a-InGaZnO<sub>4</sub> with OH coverage of 6.9 nm⁻², surface Ga atom (bonded to 4 O, and to O of the adsorbate; 1.1 Å below the adsorbate-free surface's top heavy atom) beside the adsorbed product of the step O-WF5* + H2O → O-WF4(OH)* + HF (earlier: WF6 binds at O-H and loses F as HF), 0.86 nm⁻² coverage by HSE06 ΔSCF on r2SCAN+rVV10 geometries (remark: its lab check passed, but had no case like this; one small patch, and a learned potential made the glass; the surface is metastable, as it has a lower form; its calibration, in a metal, may not carry over; the product may have lower forms) => Ga 2p3/2 core-level binding energy (CLBE, from the surface's pre-adsorption vacuum level, aligned to one measured peak) 1122.51 eV